DFT results

the (120) CaAgAsO₄ surface (Pnma) was studied in r2SCAN, where its γ_surf equals 0.61 J m-2.